crystal & space group & case & method & remark & result \\
\hline
wurtzite ZnO with Be on 25% of the cation sites & - & (0001) film at +2% biaxial strain, one quasi-random Zn36Be12O48 cell & r2SCAN+rVV10 & - & mean Z* of Zn normal to the c axis 2.06 e; average Born effective charge of Zn along the c axis 2.12 e; mean Z* of Be normal to the c axis 1.96 e; average Born effective charge of Be along the c axis 1.95 e; mean Z* of O normal to the c axis -2.03 e; average Born effective charge of O along the c axis -2.07 e \\
Cu(111) (clean surface) & - & reaction [C2H5O]* + Hf(MeCp)2Me(OMe) → Me* + [C2H5O]Hf(MeCp)2(OMe) (Hf(MeCp)2Me(OMe) = methoxo(methyl)bis(methylcyclopentadienyl)hafnium) at a full inhibitor layer of ethanol (bound by EtOH → C2H5O* + ½ H2; 4.7 per nm²), less one molecule per cell,, 1.48 nm² supercell, gas pressure 10 Pa & transition-state theory on r2SCAN+rVV10 & not checked against measurements; with estimated vibrations & −k$_{B}$ d ln k$_{des}$/d(1/T) of the gaseous product at 250 °C 0.88 eV; base-10 logarithm of the Arrhenius A factor for release of the gaseous product from the surface, in s⁻¹, at 250 °C 20.1; log10 k$_{des}$ (k$_{des}$ in s⁻¹) for the gaseous product at 250 °C 11.5 \\
wet-etch reaction in which liquid water breaks the Si-Si bond of silicon modeled as a SiH(SiH$_{3}$)$_{2}$-SiH$_{3}$ cluster & - & +3 explicit H2O, pure H2O, direct, no adduct & r2SCAN-D4/SMD//B3LYP-D4 & this method missed its lab check; in ωB97M-V/SMD it lies below a neighboring minimum, so is no barrier from that side & free energy of the second transition state (2 hydrogen transfers) with respect to the isolated reactants at 25 °C 115.9 kJ mol⁻¹ \\
NH$_{2}$/NH-terminated amorphous Si$_{3}$N$_{4}$ (4.3 NH$_{2}$/nm², 4.3 NH/nm²) & - & reaction N-H* + MoCl5 → N-MoCl4* + HCl at a full inhibitor layer of butanoic acid (bound by nPrCOOH + NH2* → C4H7O2* + NH3; 4.3 per nm²), less one molecule per cell,, supercell area of 1.16 nm² & optB88-vdW//r2SCAN+rVV10 & not checked against measurements; its edge-sharing tetrahedra may be unusually reactive; one patch of a glass that a learned potential made; the separated products may be too high; the slab has a lower form & ΔE, separated reactants → separated products 0.76 eV \\
an O vacancy near the interface of amorphous HfO2 on amorphous InGa3Zn2O8 & - & 5.0 Å into the amorphous InGa3Zn2O8 from interface 1, at a site bonded to 2 Ga + 1 Zn & HISS & one site in one model; one charge is only metastable; includes a wider rearrangement of the stack; a lower structure may be missing; the same calculation in HSE06 missed its lab check & (+2/+1) charge transition level above the VBM of amorphous InGa$_{3}$Zn$_{2}$O$_{8}$ 5.27 eV \\
amorphous SiO$_{2}$ film surface with an areal OH density of 4.1/nm² & - & reaction O-H* + WF6 → O-WF5* + HF at a full inhibitor layer of bis(dimethylamino)dimethylsilane (bound by SiMe2(NMe2)2 + H* → SiC4H12N* + C2H7N; 2.1 per nm²), supercell area of 1.45 nm² & r2SCAN+rVV10 & one patch of a glass that a learned potential made; the slab has a lower form & net Bader charge of the reacting W atom at the TS 3.44 e; net Bader charge of the reacting F atom at the TS -0.71 e \\
anatase TiO$_{2}$:Zr (1 Zr_Ti per 16 f.u.) & - & SG P$\bar{4}$m2, σ$_{ij}$ = 0, ideal anatase axes, a ≤ b & PBEsol & the same calculation in r2SCAN+rVV10 missed its lab check & soft TO mode frequency for E ∥ a 226 cm-1; soft phonon frequency for polarization along b 226 cm-1; soft-mode frequency (E ∥ c) 314 cm-1; soft-mode share of the a-axis lattice permittivity 0.53; relative contribution of the soft mode to the lattice dielectric constant along b 0.53; Δε$_{soft}$/ε$_{ion}$ along c 0.61 \\
GaN (wurtzite), Mg content 16.7% and Ti content 16.7% of cation sites & - & unstressed, disorder represented by a single Ga$_{32}$Mg$_{8}$Ti$_{8}$N$_{48}$ quasirandom cell & r2SCAN+rVV10 & not checked against measurements & thickness-extensional coupling factor squared, k_t² 4.0 % \\
one Cu atom on free-standing pristine monolayer h-BN, at 4% biaxial tension & - & where it lands, in a periodic sheet of 72 atoms & r2SCAN+rVV10 & - & ε$_{HOMO}$ relative to E$_{vac}$ on the atom's side -4.18 eV; absolute LUMO level on the vacuum scale, atom side -2.60 eV \\
an isolated pair of neutral H and Ru atoms & - & lowest electronic state found & scalar-relativistic r2SCAN & - & HOMO energy at 0.25 Å -4.82 eV; HOMO energy at 0.3 Å -4.70 eV; HOMO energy at 0.35 Å -4.71 eV; HOMO energy at 0.4 Å -4.72 eV; HOMO energy at 0.45 Å -4.75 eV; HOMO energy at 0.5 Å -4.79 eV \\
one F atom on free-standing monolayer 1H-MoS2 with O in place of one S of the upper face & - & at the transition state for passing through & r2SCAN+rVV10 & - & height above the sheet's mid-plane -1.55 Å; net Bader charge of fluorine -0.73 e; magnetic moment in the PAW sphere of F 0.08 μB; smallest separation between the guest fluorine and any sulfur atom of the host sheet 2.23 angstrom; smallest separation between the guest fluorine and any molybdenum atom of the host sheet 2.31 angstrom; maximum atomic displacement in the sheet 0.47 angstrom \\
low-density a-InGaZnO$_{4}$ (ρ = 5.24 g/cm³) & - & O atom (bonded to 1 In and 2 Ga; 3.85 Å from the defect) at an O vacancy (charge 0; the missing O was bonded to 2 Ga and 2 Zn; nearest metals Ga at 1.5 Å, Ga at 1.6 Å, Zn at 2.5 Å, Zn at 3.3 Å and Zn at 3.6 Å) & r2SCAN & not checked against measurements; a learned potential made the glass; with the core hole its sign may differ & initial-state contribution to the O 1s binding energy shift from the average over O atoms in the defect-free film 0.00 eV; change in the atom's initial-state O 1s binding energy on introducing the defect -0.18 eV \\
β-Ga2O3 & C2/m & Pt on Ga's site, octahedral Ga site, charge +1, no free-carrier scattering, 1e20 defects/cm³ & HSE06 (partly with r2SCAN force constants) + T-matrix and Boltzmann transport & the same calculation in r2SCAN missed its lab check on dopants that give free carriers; the defect's scattering is probably a little low; the longest shear waves are probably too slow & ⟨τ$_{ph}$-def⁻¹⟩ at 1 THz 0.36 ns⁻¹ \\
gaseous Mo(allyl)⁻ & - & quintet, anion of: (allyl)molybdenum & B2GP-PLYP-D3(BJ)//ωB97X-D3(BJ) & a ground state's spin is unsure & spin-state splitting E$_{el}$(septet) − E$_{el}$(quintet) 0.40 eV \\
amorphous-phase Al$_{2}$SiO$_{5}$ & - & one He atom, at one supercell's bottleneck, ringed by 3 Al, 3 Si and 6 O atoms and centred 1.71 Å from the nearest atom of the empty host, with a closest He–O contact of 2.24 Å & transition-state theory on r2SCAN+rVV10 & not checked against measurements; a learned potential made the glass; uncertain by an order of magnitude or more; a real film may be far more permeable & decimal logarithm of the permeability P (mol m⁻¹ s⁻¹ Pa⁻¹) of that simulation cell in the dilute-gas limit at 25 °C -25.7; decimal logarithm of the permeability P (mol m⁻¹ s⁻¹ Pa⁻¹) of that simulation cell in the dilute-gas limit at 200 °C -21.1; decimal logarithm of the permeability P (mol m⁻¹ s⁻¹ Pa⁻¹) of that simulation cell in the dilute-gas limit at 400 °C -18.8; decimal logarithm of the permeability P (mol m⁻¹ s⁻¹ Pa⁻¹) of that simulation cell in the dilute-gas limit at 900 °C -16.4 \\
gas-phase dissociation BCl3(OMe2) → BCl2(OMe2) + Cl & - & - & CCSD(T)//ωB97X-D3(BJ) & not checked against measurements & BDE at 0 K 4.93 eV \\